Simulation summary

Q: What does DFT-PBEsol give for Zr2Te (space group P4/nmm)?
A: The mean atomic volume is 23.4 Å3/atom.

Task: estimate the r2SCAN+U result for CuReO4 (space group No. 63).
Answer: mean atomic volume 14.0 Å3/atom

Task: estimate the DFT (r2SCAN) result for Sr10Ce2Cu3O6N6 (space group No. 71).
Answer: mean atomic volume 17.3 Å3/atom

Q: What does DFT (r2SCAN) give for Ru2GaAlGe (space group No. 107)?
A: The mean atomic volume is 13.8 Å3/atom.

Task: estimate the HSE06+D3 result for NbWS3Cl (space group No. 156).
Answer: mean atomic volume 17.4 Å3/atom

Task: estimate the DFT (r2SCAN) result for Cr3Mo2O12 (space group No. 60).
Answer: mean atomic volume 15.3 Å3/atom

Q: What does DFT (r2SCAN) give for Ba2PN3 (space group No. 63)?
A: The mean atomic volume is 17.3 Å3/atom.

Q: What does DFT (r2SCAN) give for W17InAs2 (space group No. 129)?
A: The mean atomic volume is 17.0 Å3/atom.

Task: estimate the DFT (r2SCAN) result for CoTi2Ta3O12 (space group No. 65).
Answer: mean atomic volume 11.1 Å3/atom

Q: What does DFT (r2SCAN) give for Mg2Cu3Ge (space group No. 194)?
A: The mean atomic volume is 14.5 Å3/atom.

Task: estimate the DFT (r2SCAN) result for Pt2B (space group No. 58).
Answer: mean atomic volume 13.1 Å3/atom

Q: What does r2SCAN+rVV10 give for TeClF5 (space group No. 1)?
A: The mean atomic volume is 16.8 Å3/atom.

Task: estimate the DFT (r2SCAN) result for NbW3 (space group No. 63).
Answer: mean atomic volume 16.3 Å3/atom

Q: What does DFT (r2SCAN) give for Mg2ZrRh2 (space group No. 139)?
A: The mean atomic volume is 17.3 Å3/atom.

Q: What does HSE06+D3 give for KMg2BiTe (space group No. 58)?
A: The mean atomic volume is 31.4 Å3/atom.

Task: estimate the DFT (r2SCAN) result for NaLu4Si8PON16 (space group P1).
Answer: mean atomic volume 12.0 Å3/atom